DFT (r2SCAN) gives AgBiTi₂O₆ (Cm) a magnetization M of 0.00 μ_B/atom.
r²SCAN+rVV10 predicts that digallium trisulfide (Ga₂S₃) (C2) has a magnetization M of 0.00 μ_B/atom.
hybrid DFT (HSE06) gives Ba₂Sn (Pnma) a magnetization M of 0.00 μ_B/atom.
DFT (r2SCAN) predicts that RbLu₂O₂F₃ (Cmmm) has a magnetization M of 0.00 μ_B/atom.